Task: estimate the DFT-r2SCAN result for tetragonal ScNi₄B₄ (P4₂/nmc, No. 137).
Answer: mean Bader charge (Sc) 1.70 e, mean Bader charge (Ni) -0.07 e and mean Bader charge (B) -0.36 e

Q: What does r2SCAN+rVV10 give for tetragonal Y₂AuSb₄ (P4̄m2, No. 115)?
A: The mean Bader charge (Y) is 1.70 e, the mean Bader charge (Au) is -1.04 e and the mean Bader charge (Sb) is -0.59 e.

Task: estimate the DFT-r2SCAN result for orthorhombic Ba₃InAlSn₂ (Imm2, No. 44).
Answer: mean Bader charge (Ba) 1.21 e, mean Bader charge (In) -0.88 e, mean Bader charge (Al) 0.38 e and mean Bader charge (Sn) -1.56 e

Q: What does DFT-r2SCAN give for orthorhombic SrCuIn₂ (Cmcm, No. 63)?
A: The mean Bader charge (Sr) is 1.35 e, the mean Bader charge (Cu) is -0.60 e and the mean Bader charge (In) is -0.37 e.

Task: estimate the DFT-r2SCAN result for orthorhombic MoCr (Imma, No. 74).
Answer: mean Bader charge (Mo) -0.24 e and mean Bader charge (Cr) 0.24 e

Task: estimate the DFT-r2SCAN result for MgCuAuIn (F-43m).
Answer: mean Bader charge (Mg) 1.62 e, mean Bader charge (Cu) -0.41 e, mean Bader charge (Au) -1.50 e and mean Bader charge (In) 0.30 e

Q: What does r2SCAN+rVV10 give for C8H8N4O2 (P-1)?
A: The mean Bader charge (C) is 0.43 e, the mean Bader charge (H) is 0.30 e, the mean Bader charge (O) is -1.27 e and the mean Bader charge (N) is -0.82 e.

Task: estimate the DFT-r2SCAN result for CaLa3Ir8 (R3m).
Answer: mean Bader charge (Ca) 1.37 e, mean Bader charge (La) 1.50 e and mean Bader charge (Ir) -0.73 e

Task: estimate the DFT-r2SCAN result for Sc2V4Al3C3 (C2/c).
Answer: mean Bader charge (Sc) 1.60 e, mean Bader charge (V) 1.07 e, mean Bader charge (Al) -0.64 e and mean Bader charge (C) -1.86 e

Task: estimate the r2SCAN+rVV10 result for rhombohedral LiTlPb₂I₆ (R3, No. 146).
Answer: mean Bader charge (Li) 0.91 e, mean Bader charge (Tl) 0.58 e, mean Bader charge (Pb) 1.03 e and mean Bader charge (I) -0.59 e

Q: What does r2SCAN+rVV10 give for monoclinic TlTaCl₆ (C2/c, No. 15)?
A: The mean Bader charge (Tl) is 0.83 e, the mean Bader charge (Ta) is 2.61 e and the mean Bader charge (Cl) is -0.57 e.

Q: What does r2SCAN+rVV10 give for monoclinic C₁₄H₁₄Br₂NbO₄ (C2/c, No. 15)?
A: The mean Bader charge (Nb) is 1.83 e, the mean Bader charge (H) is 0.11 e, the mean Bader charge (C) is 0.18 e, the mean Bader charge (O) is -1.19 e and the mean Bader charge (Br) is -0.59 e.